DFT results

WC gives CsPbClI2 [Pmmm, No. 47] (external pressure of 1 GPa) a hole effective mass (harmonic mean over directions) of 0.378 m0.

PBE+U gives Li4MnTeO6 [C2, No. 5] a largest on-site spin moment of 4.590 μ_B.